Calculated properties

* initial intermediate of aqueous cleavage of the In-O bond in In(OH)2(H2O)-OIn(OH)2(H2O), a cluster model for In2O3, by HF together with H3O⁺, 3 further explicit waters, etchant at 1 mol/L, its parts already together, a path on which the metal first binds the new group; at this point: with the bond whole and a new group other than water on the metal: ωB97M-V/SMD//B3LYP-D4 (remark: a structure keeps a stray imaginary mode) In-O Wiberg bond order (bond to the leaving group) 0.38, intrinsic atomic orbital charge on the central In 1.62 e, intrinsic atomic orbital charge on the leaving O -0.90 e, In-F Wiberg bond order (new bond) 0.45
* Mo(110), with half a layer of O in threefold hollows (2×1), surface Mo atom (bonded to O and 10 Mo, and to N of the adsorbate; 1.0 Å below the adsorbate-free surface's top heavy atom) beside reacted Hf(NEt2)4 (split into C12H30HfN3 (on O) and C4H10N (on Mo)), coverage 0.55 per nm²: PBEsol ΔSCF on r2SCAN+rVV10 geometries (remark: its lab check passed, but had no case like this; other products may be lower) core-level Mo 3d5/2 binding energy (from the Fermi level, calibrated to one measured line) 228.10 eV, core-level Mo 3d5/2 binding-energy shift (relative to the substrate's own line) 0.21 eV
* hydroxylated β-Ga2O3(010) surface (5.8 terminal OH nm⁻², 5.8 bridging OH nm⁻²), reaction OH* + N2H4 → NHNH2* + H2O (surface group's replacement), 1.37 nm² supercell: r2SCAN+rVV10 zero-point correction to the activation barrier (from the adsorbed state) -0.13 eV, zero-point correction to the transition-state energy (relative to the separated reactants) -0.01 eV, zero-point correction to the adsorption energy before reaction 0.11 eV, zero-point correction to the reaction energy (from the separated reactants to the separated products) -0.05 eV
* GaAl7N8 in Cm, Ir on Al's site, an ordered alloy, on the 4b site with 4 N neighbours at a mean 1.89 Å: G0W0@r2SCAN + r2SCAN relaxation energies (remark: spin-orbit coupling matters here, and is left out; less sure for a partly filled d or f shell; the host's gap may be too narrow; not converged with the cell's size; not checked against measurements) transition level above valence band (+2/+1) 1.73 eV